First-principles data

1. wurtzite Al0.67Sc0.33N alloyed with Gd at 4.17% of the cation sites, no applied stress, one quasirandom Al30Sc16Gd2N48 supercell, single-domain homogeneous reversal by way of the h-BN-type structure: PBEsol (remark: not checked against measurements) switching barrier 65.6 meV per formula unit, energy of the reversed state relative to the start, with the dopants left in place 2.5 meV per formula unit
2. titanium-doped wurtzite ZnO (2.08% of the cation sites) with 2.08% compensating cation vacancies, 0 GPa, one Zn46TiO48 quasirandom supercell, lowest of the unconstrained ferroelectric switching paths found, 48 formula units: r2SCAN (remark: not checked against measurements) switching barrier 52.9 meV per formula unit
3. polar orthorhombic (Pca21) ZrO2 with Sn on 25% of the cation sites, stress-free, one quasi-random Zr24Sn8O64 cell, uniform polarization reversal with oxygen crossing the cation planes, through Pbcm: PBEsol (remark: not checked against measurements) switching barrier 140.8 meV per formula unit, energy of the reversed state relative to the start, with the dopants left in place 1.7 meV per formula unit, spontaneous polarization (half the charge switched along c) 77.6 μC/cm²
4. wurtzite AlN with In on 33.3% of the cation sites, (0001) film at +1% biaxial strain, one quasi-random Al32In16N48 cell, uniform polarization reversal through the layered hexagonal structure: HSE06 on r²SCAN+rVV10 geometries (remark: not checked against measurements) switching barrier 454.2 meV per formula unit
5. Ba-doped polar orthorhombic HfO2 (Pca2₁) with Ba on 3.12% of cation sites and charge-compensating vacancies on 1.56% of O sites, film orientation (111), +1% biaxial strain, single quasi-random Hf31BaO63 supercell, lowest unconstrained path located for switching 32 formula units: LDA (remark: not checked against measurements) switching barrier 52.0 meV per formula unit
6. wurtzite AlN with Sc on 25% of the cation sites, with the dopants filling whole columns along c, stress-free, Al36Sc12N48 cell, uniform polarization reversal through the layered hexagonal structure: r2SCAN (remark: not checked against measurements) switching barrier 147.5 meV per formula unit, energy of the reversed state relative to the start, with the dopants left in place 0.0 meV per formula unit
7. germanium-doped Hf0.25Zr0.75O2 in the polar Pca2_1 phase, Ge on 6.25% of cation sites, cell relaxed to zero stress, single Zr23Hf7Ge2O64 SQS, all units switched together via the tetragonal structure: HSE06 on r²SCAN+rVV10 geometries (remark: not checked against measurements) switching barrier 19.5 meV per formula unit
8. Sc-doped polar orthorhombic HfO2 (Pca2₁) with Sc on 6.25% of cation sites and charge-compensating vacancies on 1.56% of O sites, mechanically free, single SQS configuration Hf30Sc2O63, uniform polarization flip, spacer layers turn polar and polar layers turn into spacers: r2SCAN (remark: not checked against measurements; another path to the same state is lower) switching barrier 73.6 meV per formula unit
9. wurtzite GaN co-doped with Mg on 2.08% of cation sites and O on 2.08% of anion sites, no applied stress, one quasirandom Ga47MgN47O supercell, single-domain homogeneous reversal by way of the h-BN-type structure: r²SCAN+rVV10 (remark: not checked against measurements) switching barrier 467.9 meV per formula unit, energy of the reversed state relative to the start, with the dopants left in place 0.0 meV per formula unit
10. wurtzite Al0.83Sc0.17N alloyed with Ga at 8.33% of the cation sites, 0 GPa, one Al36Sc8Ga4N48 quasirandom supercell, lowest of the unconstrained ferroelectric switching paths found, 48 formula units: PBEsol (remark: not checked against measurements) switching barrier 75.4 meV per formula unit
11. wurtzite AlN alloyed with B at 16.7% of the cation sites, film orientation (0001), +3% biaxial strain, single quasi-random Al40B8N48 supercell, lowest unconstrained path located for switching 48 formula units: LDA (remark: not checked against measurements) switching barrier 68.9 meV per formula unit
12. Pca2_1 HfO2:(Y,Ti) with 6.25% Y and 3.12% Ti on the cation sublattice and 1.56% charge-compensating V_O on the O sublattice, zero stress, single Hf29Y2TiO63 SQS, homogeneous polarization switching via Pbcm, O ions crossing the cation planes: PBEsol (remark: not checked against measurements) switching barrier 154.4 meV per formula unit, energy of the reversed state relative to the start, with the dopants left in place 5.4 meV per formula unit, spontaneous polarization (half the charge switched along c) 67.9 μC/cm²
13. polar orthorhombic (Pca21) HfO2 with Si on 12.5% of the cation sites, with the dopants filling adjacent cation planes in turn, normal to the polar phase's a axis, stress-free, Hf28Si4O64 cell, lowest unconstrained path found for polarization reversal in 32 formula units: HSE06 on r²SCAN+rVV10 geometries (remark: not checked against measurements; the saddle is unconfirmed) switching barrier 14.1 meV per formula unit
14. cerium-doped Hf0.5Zr0.5O2 in the polar Pca2_1 phase, Ce on 6.25% of cation sites, (001)-oriented film at +1% epitaxial strain, biaxial, one Hf15Zr15Ce2O64 special quasirandom structure, uniform switching in which polar layers become spacers and vice versa: PBEsol (remark: not checked against measurements; the band's highest image may be no saddle) switching barrier 50.8 meV per formula unit
15. Pca2₁ HfO2, (111) film, -2% biaxial strain, lowest-barrier unconstrained switching path found, 32 f.u.: LDA (remark: not checked against measurements) switching barrier 29.1 meV per formula unit
16. Ga-doped polar orthorhombic Hf0.5Zr0.5O2 (Pca2₁) with Ga on 6.25% of cation sites and charge-compensating vacancies on 1.56% of O sites, Hf15Zr15Ga2O63 SQS (one configuration), (001) film strained biaxially by +1%, collective polarization reversal, o-t-o path: PBEsol (remark: not checked against measurements; the tetragonal structure is distorted) switching barrier 39.3 meV per formula unit, energy of the reversed state relative to the start, with the dopants left in place 29.9 meV per formula unit, spontaneous polarization (half the charge switched along c) 42.2 μC/cm²